Simulation summary

crystal  symmetry  case  functional  remark  result
TiAl7  Fm-3m  -  HSE06  -  DOS within ~0.2 eV of EF 0.541 states/eV per atom
Pd5Cu3  C2/m  -  r2SCAN  -  ρ 10.76 g/cm3; mean NN distance 2.498 Å; a 4.844 Å; cell length b 13.56 Å; unit-cell parameter c 7.191 Å; β (conventional cell) 109.3 °
Mg3SnF2  Cmcm  at 1 GPa  r2SCAN  -  power reflection coefficient at 589 nm 57.75 %; index of refraction n for 589 nm light 5.547; extinction coefficient at 589 nm 3.106; index of refraction n for 193 nm light 0.599; extinction coefficient at 193 nm 1.712
PuRu2Si2  Fmmm  +1.2% biaxial strain in the (001) plane  PBEsol  not the ground state  a 5.856 Å; cell length b 5.877 Å; unit-cell parameter c 9.538 Å; ρ 10.16 g/cm3; mean NN distance 2.529 Å; shortest Pu–X distance (X in the first shell) 3.160 Å
Cs2Rb2Ag2PAs  Pm  -  rSCAN  -  calculated minimum direct band gap 1.315 eV
Ca5MgIr2O12  P1  -  r2SCAN  -  formation enthalpy -2.31 eV/atom
Cs3RuO4  I4/mmm  -  TM  -  DOS within ~0.2 eV of EF 0.645 states/eV per atom; degree of spin polarisation around EF 99.98 %; highest spin magnetic moment among all atomic sites 0.615 Bohr magnetons
TaRh6Au2  Immm  -  r2SCAN  -  ρ 14.75 g/cm3; mean NN distance 2.699 Å; a 3.864 Å; cell length b 8.332 Å; unit-cell parameter c 8.339 Å; avg. NN distance at the Ta site (12 neighbors) 2.719 Å